DFT results

formula; space group; system; theory; remark; result
Co₂ZrBSi; I4mm, tetragonal; Ga atom occupying a B lattice site, 1 in 5; HISS; -; density of states within about 0.4 eV of the Fermi energy 0.253 states/eV per atom
A15 Nb3Pt; Pm-3n; -; DFT (r2SCAN); -; density of states within about 0.4 eV of the Fermi energy 1.062 states/eV per atom
La-Pd-Ag compound La₄Pd₂Ag₅; P2/m, monoclinic; -; HISS; -; density of states within about 0.4 eV of the Fermi energy 0.552 states/eV per atom
CaLaAl2Si2; P-3m1; Zr substituting for Ca, 1 in 4; r²SCAN+D3(BJ); -; density of states within about 0.4 eV of the Fermi energy 0.339 states/eV per atom
Hf-Ni-Al compound HfNiAl; P6̄2m, hexagonal; Ag atom occupying a Ni lattice site (6-fold site), 1 in 9; hybrid DFT (HSE06); -; density of states within about 0.4 eV of the Fermi energy 0.293 states/eV per atom
Zr-Co-Pd compound ZrCo₄Pd; F4̄3m, cubic; neutral Zr antisite on the Pd site, 24-atom cell; hybrid DFT (HSE06); -; "density of states within about 0.4 eV of the Fermi energy 0.468 states/eV per atom; spin polarization near the Fermi level -13.80 %; net spin magnetization integrated over the cell 27.45 μB; maximum local spin moment 2.047 μB"
Cs3KHf4Te8; R3m; -; HISS; -; "density of states within about 0.4 eV of the Fermi energy 0.396 states/eV per atom; mixing energy relative to KHfTe₂ and CsHfTe₂ in the R3m structure 7.028 meV/atom"
iridium tungsten oxide IrW₃O₈; Immm, orthorhombic; -; vdW-DF-cx; -; density of states within about 0.4 eV of the Fermi energy 0.489 states/eV per atom
Ti₄CO₅; P1̄, triclinic; -; DFT (r2SCAN); -; density of states within about 0.4 eV of the Fermi energy 0.384 states/eV per atom
Fe-Al-Cd compound Fe₂AlCd₁₁; Cm, monoclinic; -; DFT (r2SCAN); -; "density of states within about 0.4 eV of the Fermi energy 0.403 states/eV per atom; spin polarization near the Fermi level -33.15 %; maximum local spin moment 2.749 μB; mixing energy relative to FeAl₆ and FeCd₆ in the Cmcm structure 35.54 meV/atom"
NbTi₅CN₅; P3m1, trigonal; neutral C antisite on the N site (site 1 of 5), 48-atom cell; hybrid DFT (HSE06); doubtful: the k-mesh, or the interpolation on it, may be too coarse; density of states within about 0.4 eV of the Fermi energy 0.283 states/eV per atom
ScPdCuSn; F-43m; Si substituting for Sn, 1 in 8; rev-vdW-DF2; -; density of states within about 0.4 eV of the Fermi energy 0.368 states/eV per atom